Crystal & Space group & Case & Theory & Remark & Result & lab value \\
\hline
ZnMg2O3 & Cmmm & - & r2SCAN meta-GGA & - & E_form -2.5 eV per atom & - \\
Cd6SSe5(10-10) & P31m & d_slab = 12.8 Å & HSE12s & - & computed bandgap energy 2.3 eV & - \\
FePtCuNi2 & Pm & - & DFT (PBEsol) & - & magnetic moment per atom 0.8 Bohr magnetons per atom & - \\
Cu2MgP2O8 & C2 & neutral O vacancy (V_O) (site 3 of 4), 52-atom host supercell & r2SCAN+D3(BJ) & - & total magnetic moment per cell 6 Bohr magnetons; largest local magnetic moment (spin contribution) 0.696 Bohr magnetons & - \\
Cs2BaI4 & C2/m & (100) surface, 13.4 Å film & HSE06 hybrid DFT & - & ionization potential (IP) 6.2 eV & - \\
Mo3WSe4Te4 & Cm & nanosheet, 2 layers thick & HSE06+D3 & doubtful & electron affinity 4.6 eV & - \\
Al2CuPd2Y3Mg(110) & Amm2 & d_slab = 7.5 Å & r2SCAN meta-GGA & - & workfunction 3.3 eV & - \\
Ni3PtSi4(010) & P21/m & d_slab = 8.5 Å & HSE06 hybrid DFT & - & workfunction 4.7 eV & - \\
PtSeTe & P3m1 & neutral Se-on-Pt antisite (site 2 of 5), 45-atom cell & HSE06+D3(BJ) & - & average DOS within approximately ±0.4 eV of the Fermi level 0.256 states/eV per atom & - \\
Ga4Al3MnCo8 & Pm-3m & - & r2SCAN meta-GGA & - & volumetric mass density 8.018 g cm⁻³; average nearest-neighbour interatomic distance 2.455 Å; unit-cell edge length a 5.683 Å; mean separation ⟨d⟩ between manganese and its 8 closest neighbors 2.472 Å; mean separation ⟨d⟩ between aluminum and its 8 closest neighbors 2.457 Å & - \\
SbVS4 & C2/m & nanosheet, 2 layers thick & HSE06+D3(BJ) & - & largest local magnetic moment (spin contribution) 1.768 Bohr magnetons & - \\
Zn3Hg2Se2STe2 & Cm & - & HSE06 hybrid DFT & - & ΔE_mix vs. Cm Hg2Zn3Se3Te2 and Cm Hg2Zn3S3Te2 0.340 meV atom⁻¹ & - \\
MgBiS2Br & C2/m & - & PET-OMat-S (machine-learned potential) & - & V/N 25 Å^3/atom & - \\
Pd3La3Ge(010) & Imm2 & d_slab = 8.6 Å & SevenNet-l3i5 (machine-learned potential) & - & γ_surf 0.7 J/m² & - \\
Al18Ni3TiTa2 & C2 & - & EAM (force field) & - & transverse elastic wave velocity in the polycrystal 2.544 km s⁻¹; Debye temperature from elastic wave velocities 337.2 K & - \\
G-phase Al16Ni7Ti6 & - & Zn replacing Al (Zn_Al) (12-fold site), sublattice concentration 1/16 & DFT-LDA & - & average DOS within approximately ±0.4 eV of the Fermi level 0.452 states/eV per atom & - \\
Al6Cu3Sr2(10-10) & P-62m & d_slab = 13.4 Å & r2SCAN+D3(BJ)-ATM & - & γ_surf 1.1 J/m² & - \\
AlIr2Mn2Ti2Ge & P-4m2 & neutral Ge vacancy (V_Ge), 32-atom cell, chemical potentials of the pure elements & DFT (PBEsol) & - & defect formation enthalpy ΔHf 3.7 eV & - \\
ZnCu2Zr2 & P4/mbm & Li replacing Zn (Li_Zn), sublattice concentration 1/6 & vdW-DF3-opt2 & - & average DOS within approximately ±0.4 eV of the Fermi level 0.958 states/eV per atom & - \\
Co2BiO6 & P-31m & (11-20) surface, 7.3 Å film & DFT-LDA & - & average DOS within approximately ±0.2 eV of the Fermi level 0.610 states/eV per atom; electron spin polarization in an energy window around EF 4.64 %; largest local magnetic moment (spin contribution) 1.744 Bohr magnetons & - \\
ZnGePAs & I212121 & - & PET-OMAD-S (machine-learned potential) & - & V/N 21 Å^3/atom & - \\
InRh5Sc4(110) & P4/mmm & d_slab = 6.8 Å & r2SCAN meta-GGA & - & average nearest-neighbour interatomic distance 2.702 Å; separation of the film's two opposite outermost atomic planes 5.113 Å; closest atom–atom distance 2.634 Å & - \\
Pa3P4 & I-43d & Se replacing P (Se_P), sublattice concentration 1/16 & PET-OMat-S (machine-learned potential) & - & substitution energy E_sub 0.1 eV & - \\
Ta3WMo2N4 & P4mm & - & WC & - & average DOS within approximately ±0.4 eV of the Fermi level 0.330 states/eV per atom & - \\
LuVO4 (lutetium orthovanadate) & Cmcm & Ti replacing vanadium (Ti_V), sublattice concentration 1/6 & HSE06 hybrid DFT & doubtful: it includes the strain energy of another functional's geometry & substitution energy E_sub 1.8 eV & - \\
ReCaBa2O6 & I4/m & Tc replacing Re (Tc_Re), sublattice concentration 1/4 & rMS-RPBEl & - & average DOS within approximately ±0.4 eV of the Fermi level 0.467 states/eV per atom & - \\
PdSc3O & - & film with its surfaces parallel to the (100) planes, thickness ≈ 9 Å, indices referred to the ordered cell, Lu substituted for the outermost Sc & DFT (PBEsol) & - & workfunction 2.7 eV & - \\
VNbTa6C4 & P3m1 & neutral vanadium interstitial, 48-atom cell, chemical potentials of the pure elements & DFT (PBEsol) & - & defect formation enthalpy ΔHf 3.3 eV & - \\
Zr3Ba4O10 & I4/mmm & P replacing O (P_O) (site 3 of 4), sublattice concentration 1/20 & DFT (PBEsol) & - & substitution energy E_sub 5.7 eV & - \\
Ga2ZnBa8 & C2/m & - & PET-MAD-S 1.6 (machine-learned potential) & - & lowest optical phonon frequency at Γ (imaginary shown as negative) 26.78 cm-1 & - \\
Hg2Zn8S2Te3Se5 & C2 & - & DFT (PBEsol) & - & V/N 24 Å^3/atom & - \\
molybdenum trioxide-II & - & Pt replacing Mo (Pt_Mo), dopant: Pt, 12.5% & rVV10 & doubtful & computed largest energy gap near the Fermi level 0.582 eV & undoped MoO3 (Pnma): band gap 2.9 eV \\